Simulation summary

DFT (r2SCAN) run on PtIrO4 (space group Cmmm) finished: mean atomic volume = 11 Å³/atom